Within MACE-MPA-0 (machine-learned potential), tetragonal ordered Ta0.5Nb0.5S4 [P422, no. 89] is found to have a V/N of 19 A^3/atom.
orthorhombic NbRhCoAg [Pmmm, no. 47] (+2% biaxial strain in the (001) plane) was studied in r2SCAN, where its a equals 3.606 angstrom, its b-axis lattice constant equals 4.099 angstrom, its lattice parameter c equals 3.966 angstrom, its volumetric mass density equals 10.27 g/cm3, its mean distance to the closest neighbouring atom equals 2.680 angstrom and its shortest bond length from Ag to its first coordination sphere equals 2.680 angstrom.